Calculated properties

Pb3P2S8 in P2_13
functional: r2SCAN with spin–orbit coupling
valence spin splitting: 14 meV
conduction spin splitting: 33 meV
conduction spin splitting coefficient α: 0.32 eV Å

HgGaAlTe2Se2 in C2
functional: r2SCAN with spin–orbit coupling
valence spin splitting: 10 meV
valence spin splitting coefficient α: 0.42 eV Å
conduction spin splitting: 7 meV
conduction spin splitting coefficient α: 0.29 eV Å

CsCu2I3 in Cmcm
functional: r2SCAN with spin–orbit coupling
valence spin splitting: 0.00 meV
valence spin splitting coefficient α: 0.00 eV Å
conduction spin splitting: 0.00 meV
conduction spin splitting coefficient α: 0.00 eV Å

molybdenum dinitride in P6_3/mmc
functional: r2SCAN with spin–orbit coupling
valence spin splitting: 0.00 meV
valence spin splitting coefficient α: 0.00 eV Å
conduction spin splitting: 0.00 meV
conduction spin splitting coefficient α: 0.00 eV Å

calcium metaniobate in P-31m
functional: r2SCAN with spin–orbit coupling
valence spin splitting: 0.00 meV
valence spin splitting coefficient α: 0.00 eV Å
conduction spin splitting: 0.00 meV
conduction spin splitting coefficient α: 0.00 eV Å

K4PbU3O12 in Im-3m
functional: r2SCAN with spin–orbit coupling
valence spin splitting: 0.00 meV
valence spin splitting coefficient α: 0.00 eV Å
conduction spin splitting: 0.00 meV
conduction spin splitting coefficient α: 0.00 eV Å

bismuth oxyfluoride in R-3m
functional: r2SCAN with spin–orbit coupling
valence spin splitting: 0.00 meV
valence spin splitting coefficient α: 0.00 eV Å
conduction spin splitting: 0.00 meV
conduction spin splitting coefficient α: 0.00 eV Å

In4SnSe4 in Pa-3
functional: r2SCAN with spin–orbit coupling
valence spin splitting: 0.00 meV
valence spin splitting coefficient α: 0.00 eV Å
conduction spin splitting: 0.00 meV
conduction spin splitting coefficient α: 0.00 eV Å

Na2Ca3Br6Cl2 in R-3m
functional: r2SCAN with spin–orbit coupling
valence spin splitting: 0.00 meV
valence spin splitting coefficient α: 0.00 eV Å
conduction spin splitting: 0.00 meV
conduction spin splitting coefficient α: 0.00 eV Å

PbVO3Cl in Pnma
functional: r2SCAN with spin–orbit coupling
valence spin splitting: 0.00 meV
valence spin splitting coefficient α: 0.00 eV Å
conduction spin splitting: 0.00 meV
conduction spin splitting coefficient α: 0.00 eV Å

BaHfSe3 in P-1
functional: r2SCAN with spin–orbit coupling
valence spin splitting: 0.00 meV
valence spin splitting coefficient α: 0.00 eV Å
conduction spin splitting: 0.00 meV
conduction spin splitting coefficient α: 0.00 eV Å

C13H14ClNO2S2 in P2_1
functional: r2SCAN with spin–orbit coupling
valence spin splitting: 0.00 meV
conduction spin splitting: 0.00 meV